{"compound": "orthorhombic CrV₂Nb₃", "space_group": "No. 65", "system": "(001)-plane biaxial strain: +3.6%, cell clamped out of plane", "method": "PET-MAD-S 1.6 (machine-learned potential)", "strain energy per atom [meV atom⁻¹]": 39.86, "average of the two in-plane principal stresses (tension taken as positive) [GPa]": 10.96}
{"compound": "rhombohedral GaBP₂", "space_group": "No. 160", "method": "PET-OMAD-S+D3(BJ) (machine-learned potential)", "enthalpy of formation [eV/atom]": -0.17}